{"formula": "C1 N4 Si2", "sg": "Aea2", "case": "substitutional Sc on the C site", "xc": "r2SCAN meta-GGA", "remark": "this charge state isn't settled", "Sc local moment for q = +2 (PAW sphere) [μB]": 0.01, "Sc local moment for q = 0 (PAW sphere) [μB]": -0.09, "Sc local moment for q = -2 (PAW sphere) [μB]": 0.02}